DFT results

Q: What does r2SCAN meta-GGA give for Rh on Si's site in diamond cubic Si (Fd-3m) (charge +1) (remark: such values missed their lab check; one k-point can split like atoms by about 0.3 eV; the frozen core may make Si's shifts 10 to 20% too large)?
A: The average change in silicon 2p binding energy from its perfect-crystal value for 4 atoms 2.3 Å from the defect center (initial-state approximation) is 0.46 eV, the average change in silicon 2p binding energy from its perfect-crystal value for 9 atoms 3.8 Å from the defect center (initial-state approximation) is 0.28 eV and the average change in silicon 2p binding energy from its perfect-crystal value for 2 atoms 3.9 Å from the defect center (initial-state approximation) is 0.27 eV.